Computed values

rhombohedral Rb4KH5 (No. 166)
functional: r2SCAN meta-GGA
remark: doubtful
me*: 0.50 m_0